## Sc₂Ag₂Cu₂MgIn (P4̄m2, no. 115)
PBEsol results
V/N: 17.2 A^3/atom

## Y3Rh2Au (P4/mmm)
LDA results
remark: doubtful: it includes the strain energy of another functional's geometry
formation energy per atom: -0.84 eV/atom

## Na3Ba3As2Bi (P-62m), at 3 GPa
TPSSh results
calculated VBM–CBM gap: 1.29 eV

## Ta4CrFe3 (I4/mmm), I4/mmm order with 50% unlike pairs
MS1 results
remark: doubtful: it includes the strain energy of another functional's geometry
E − E(P4/mmm ordering): -11.61 meV/atom

## Pt₃SSe₅ (P31m, no. 157), +0.5% uniaxial strain parallel to [112̄0]
r2SCAN+D3(BJ) results
strain energy: 0.220 meV/atom
σ (uniaxial, tension positive): 0.669 GPa

## Hf₄WIn₃ (P4/mmm, no. 123)
MACE-MPA-0 (machine-learned potential) results
formation energy per atom: -0.12 eV/atom

## RbKC₂O₂ (Cmcm, no. 63)
HSE06 results
calculated VBM–CBM gap: 3.42 eV

## SrCaZnS₃ (Cmcm, no. 63), with the lattice vectors of BaCaZnS₃
HSE06 results
calculated VBM–CBM gap: 3.41 eV

## Ba2Mo2CO5 (P4/mmm)
HSE12s results
V/N: 13.1 A^3/atom

## FePt₂Cd (P4/mmm, no. 123)
N12 results
orbital magnetic moment of the most magnetic element: 0.062 μ_B

## FeIrPt6 (I4/mmm), +1% biaxial strain in the (001) plane
PBEsol results
strain energy: 3.423 meV/atom
average of the two in-plane principal stresses (tension taken as positive): 3.726 GPa

## La₃Ni₄Ga₂ (C2/m, no. 12), (100) plane strained biaxially by +0.8%
PBEsol results
calculated VBM–CBM gap: 0.00 eV

## CdAs₂ (I4₁22, no. 98)
LDA results
calculated lowest direct band-gap energy E_dir: 0.819 eV

## Mg₅PdIn₂ (I4/mmm, no. 139), (001) plane strained biaxially by -1%
r²SCAN results
cell length a: 6.144 Å
length of lattice vector c: 8.446 Å
density ρ: 4.766 g cm⁻³
mean NN distance: 3.030 Å
shortest center-to-vertex distance in the Mg coordination polyhedron: 3.030 Å
maximum first-shell bond length around magnesium: 3.072 Å

## BeZn2Se2Te (P3m1), +2.25% biaxial strain in the (10-10) plane
DD-r2SCANH results
calculated VBM–CBM gap: 1.57 eV

## Sn2S3Se (P-1), -1.2% biaxial strain in the (001) plane
PBEsol0 results
calculated VBM–CBM gap: 2.09 eV

## Pb₂HgSnTeSe₃ (Pm, no. 6), under 3 GPa
PBEsol results
electronic DOS in a window of about ±0.2 eV centered on the Fermi energy: 0.190 states/eV per atom

## CrPt₂In (P4/mmm, no. 123), (001) plane strained biaxially by -1.2%
r²SCAN results
magnetization M: 0.00 μB per atom

## Sc₂LiCu₂ (I4/mmm, no. 139), with the lattice vectors of Sc₂PtCu₂
HSE06 results
calculated VBM–CBM gap: 0.00 eV

## V2CoNiSi2 (P-4m2), -1% biaxial strain in the (001) plane
PBEsol results
remark: doubtful
magnetization M: 0.05 μB per atom

## BaMgZn5P2 (P4/mmm)
MACE-MPA-0 (machine-learned potential) results
incompressibility: 52 GPa

## CrNi₆Al (P4/mmm, no. 123)
PBEsol results
V/N: 10.7 A^3/atom

## Li₃MgRh₄Zn₄ (Cm, no. 8)
r²SCAN results
cell length a: 5.932 Å
cell parameter along the b axis: 8.354 Å
length of lattice vector c: 6.664 Å
density ρ: 7.404 g cm⁻³
mean NN distance: 2.587 Å
∠(a, c) of the conventional cell: 102.7 deg

## Mg₄Zn₃O₇ (R3̄m, no. 166), under 4 GPa
r²SCAN results
V/N: 9.3 A^3/atom